Computed values

Co2WN3 in Imm2, (051) surface by DFT-r2SCAN -> surface energy σ 1.29 J/m^2
CuInTiS4 in P4122, (001) surface by r2SCAN+rVV10 -> surface energy σ 0.61 J/m^2